Simulation summary

AuSc₄C₂As [P-6m2]
functional: DFT (r2SCAN)
orbital-resolved DOS at E_F for Sc 3d (eV⁻¹ per Sc atom): 0.69
orbital-resolved DOS at E_F for Au 5d (eV⁻¹ per Au atom): 0.034
orbital-resolved DOS at E_F for C 2p (eV⁻¹ per C atom): 0.086
orbital-resolved DOS at E_F for As 4s (eV⁻¹ per As atom): 0.004
orbital-resolved DOS at E_F for As 4p (eV⁻¹ per As atom): 0.64

C₁₅H₁₄N₂O₆ [P-1]
functional: r2SCAN+rVV10
density of states effective mass for electrons: 9.1 m_0
effective DOS N_c (T = 300 K): 6.9e+20 per cm³
energy separation between the two lowest conduction bands: 0.09 eV
hole effective mass: 8.4 m_0
effective hole mass for density of states calculations: 6.5 m_0
effective DOS N_v (T = 300 K): 4.1e+20 per cm³